Simulation summary

At the r2SCAN+SOC level, the (110) surface of TaPd [P4/mmm] (9.8 Å film) shows a work function of 4.3 eV.
According to HSE, the (100) surface of Sr2Ti2AsSbOF2 [I4mm] (6.1 Å film) has a work function of 2.9 eV.
At the GGA-PBEsol level, a (101) slab of tetragonal intermetallic Y$_3$Rh$_2$Sn [P4/mmm, no. 123] (9.7 Å thick film) shows a work function of 3.4 eV.
According to GGA-PBEsol, a (11$\bar{2}$0) slab of hexagonal intermetallic Mg$_4$Pd$_2$GaAl [P$\bar{6}$m2, no. 187] (4.4 Å thick film) has a work function of 3.9 eV.
At the GGA-PBEsol level, a (010) slab of monoclinic FeMnSc$_2$CGe$_2$ [Cm, no. 8] (9.2 Å thick film) shows a work function of 4.2 eV.
At the r²SCAN level, a (100) slab of orthorhombic iridium silicide Ir$_2$Si [Pnma, no. 62] (10.5 Å thick film) shows a work function of 4.9 eV.
According to HSE12s, a (100) slab of tetragonal intermetallic LaIrSn$_3$ [I4mm, no. 107] (7.1 Å thick film) has a work function of 4.2 eV.
At the r2SCAN+D3(BJ) level, a (010) slab of orthorhombic cesium sodium telluride Cs$_3$NaTe$_4$ [Immm, no. 71] (9.7 Å thick film) shows a work function of 3.6 eV.
At the PBEsol+SOC level, a 2D sheet of orthorhombic Co$_2$Te$_2$ClBr [Pmm2, no. 25] (number of layers: 1) (remark: doubtful) shows a work function of 6.0 eV.
At the vdW-DF3-opt2 level, the (100) surface of BaSr2Pd2 [Cmc21] (8.9 Å film) shows a work function of 2.8 eV.
According to HSE, a (110) slab of monoclinic intermetallic W$_2$Co$_3$Pt$_4$ [C2/m, no. 12] (10.3 Å thick film) (remark: doubtful) has a work function of 4.4 eV.
At the HSE level, a (001) slab of monoclinic niobium tungsten molybdenum carbide NbWMo$_2$C$_2$ [P2$_1$, no. 4] (18.2 Å thick film) shows a work function of 3.8 eV.
According to GGA-PBEsol, a (110) slab of tetragonal intermetallic HfPd$_5$In$_4$ [P4/mmm, no. 123] (7.0 Å thick film) has a work function of 4.5 eV.
At the LDA level, a (100) slab of orthorhombic vanadium cobalt nickel silicide VCoNi$_2$Si$_5$ [Imm2, no. 44] (5.7 Å thick film) shows a work function of 4.9 eV.
According to GGA-PBEsol, a (110) slab of orthorhombic yttrium tungsten carbide YWC$_2$ [Pnma, no. 62] (7.2 Å thick film) has a work function of 3.8 eV.
According to r²SCAN, a (0001) slab of rhombohedral intermetallic V$_4$Mo [R$\bar{3}$m, no. 166] (17.4 Å thick film) has a work function of 3.8 eV.
At the r²SCAN level, a (001) thin film of intermetallic Y$_6$Ru$_5$Ag (approx. thickness: 7 Å, orientation: {110} (parent cubic basis)) shows a work function of 3.8 eV.
At the GGA-PBEsol level, a (100) slab of orthorhombic W$_2$VGeSi$_5$ [Fmm2, no. 42] (6.8 Å thick film) shows a work function of 4.3 eV.
According to HISS, the (010) surface of ZrSb [Cmcm] (15.6 Å film) has a work function of 4.7 eV.
At the HISS level, a (110) slab of tetragonal intermetallic MgWRh$_2$ [P4/mmm, no. 123] (10.1 Å thick film) shows a work function of 4.5 eV.
According to r²SCAN, the (110) surface of NbAlC [P4/nmm] (4.4 Å film) has a work function of 3.7 eV.
At the GGA-PBEsol level, a (110) slab of tetragonal intermetallic ZrAg$_4$ [I4/m, no. 87] (9.2 Å thick film) shows a work function of 4.5 eV.
According to r²SCAN, a (001) thin film of intermetallic ZrTi$_3$Nb$_3$ (~15 Å thick, indexed on the ordered crystal's axes, outermost Zr replaced by Sc) has a work function of 3.2 eV.
According to LDA, a (11$\bar{2}$0) slab of rhombohedral intermetallic Ba$_3$Au [R$\bar{3}$m, no. 166] (6.9 Å thick film) has a work function of 1.5 eV.
At the LDA level, a (110) slab of tetragonal intermetallic YSc$_2$Ni$_3$ [P4/mmm, no. 123] (9.0 Å thick film) shows a work function of 3.5 eV.
According to GAM, a 2D sheet of rhombohedral hafnium vanadium telluride Hf$_3$VTe$_8$ [R$\bar{3}$m, no. 166] (number of layers: 1) (remark: doubtful) has a work function of 4.8 eV.
According to r2SCAN+SOC, a (110) slab of half-Heusler PdMgSb (19.9 Å thick film) has a work function of 4.4 eV.
According to r²SCAN, a (100) slab of tetragonal tantalum niobium carbide TaNbC$_2$ [P4/nmm, no. 129] (9.4 Å thick film) has a work function of 3.8 eV.
According to rVV10, a (100) film of ScMnSi (about 8 Å thick (on the ordered crystal's own axes)) has a work function of 4.2 eV.
At the GGA-PBEsol level, a (110) slab of tetragonal intermetallic Ta$_3$Cr [P4/mmm, no. 123] (8.9 Å thick film) shows a work function of 4.7 eV.
At the HSE level, a (100) slab of orthorhombic strontium nickel phosphide SrNi$_4$P$_2$ [Cmmm, no. 65] (9.7 Å thick film) shows a work function of 4.1 eV.
At the HSE level, a (001) slab of orthorhombic intermetallic CaCoGa$_4$ [Pmma, no. 51] (13.5 Å thick film) shows a work function of 3.1 eV.